DFT results

When a (111)-oriented surface of cubic Pt [No. 225] (15.9 Å slab, relaxed in the 1×1 cell, cut between atomic planes 2.27 Å apart, for the outermost Pt atom) is calculated with r²SCAN (remark: a lower, probably false magnetic state was set aside), the outward relaxation relative to the bulk-terminated position is 0.01 Å, the in-plane displacement from the bulk position is 0.00 Å, the net Bader charge is -0.05 e and the shortest Pt-Pt interatomic distance is 2.786 Å.